Simulation summary

Crystal  Space group  Functional  Transverse sound velocity v<sub>t</sub> of the polycrystalline aggregate [km/s]  Debye temperature derived from elastic moduli [K]
La<sub>2</sub>Sc<sub>4</sub>As<sub>2</sub>S  #8  r2SCAN  2.573  294.5
ordered Cu<sub>2</sub>MgSi<sub>0.5</sub>Ge<sub>0.5</sub>Se<sub>1.5</sub>S<sub>2.5</sub>  #8  PET-OMAD-S+D3(BJ) (machine-learned potential)  2.335  293.1
MnAlSi  #129  PBEsol  3.980  553.7
Ge3Se5O  P1  SevenNet-0 (machine-learned potential)  1.646  183.0
Ti<sub>4</sub>Cu<sub>2</sub>AlPt<sub>3</sub>  #38  PET-OMat-S (machine-learned potential)  2.330  316.3
HfTi<sub>2</sub>Si<sub>3</sub>  #5  r2SCAN  3.926  519.3
Mn<sub>3</sub>Fe<sub>4</sub>Co  #25  MEAM (force field)  2.452  360.6
Co5Cu  P-6m2  PBEsol  3.252  494.0
Hf<sub>2</sub>Zr<sub>2</sub>SiC<sub>2</sub>  #63  PET-MAD-S 1.6 (machine-learned potential)  3.489  458.9
Fe3PdPt3Ni2  Cm  SevenNet-0 (machine-learned potential)  1.764  251.2
Cu<sub>2</sub>SiSSe<sub>2</sub>  #36  PBEsol  2.551  317.6
Pd<sub>3</sub>PtCu<sub>2</sub>Al<sub>2</sub>  #42  r2SCAN  2.298  322.6
TiVO4  P212121  MACE-MPA-0 (machine-learned potential)  4.060  609.9
U3Pd2PtIn3  P-6  MACE-MPA-0 (machine-learned potential)  1.591  190.6
ordered Ti<sub>2</sub>Mo<sub>0.5</sub>W<sub>0.5</sub>P<sub>2</sub>  #83  HSE06  4.078  561.3
Au<sub>6</sub>CuAgSn<sub>6</sub>  #146  PET-OMat-S (machine-learned potential)  0.905  106.6
K<sub>5</sub>RbBr<sub>6</sub>  #8  PBEsol  1.578  158.7
ordered Cs<sub>0.5</sub>K<sub>0.25</sub>Rb<sub>0.25</sub>CaBi  #107  r2SCAN  1.381  130.0
BaPt2CuAu2  Cccm  r2SCAN  1.724  212.7
ThPbI<sub>2</sub>Br<sub>4</sub>  #9  MACE-MPA-0 (machine-learned potential)  1.065  101.0
PbTi<sub>2</sub>O<sub>5</sub>  #59  PBEsol  2.474  340.8
Co<sub>2</sub>TiSnO<sub>6</sub>  #146  rigid-ion Morse (force field)  3.402  508.4
Hf<sub>4</sub>CoZn  #123  r2SCAN  2.304  287.9
ordered ScPt<sub>2</sub>Si<sub>0.5</sub>Ge<sub>0.5</sub>  #38  r2SCAN  2.388  314.7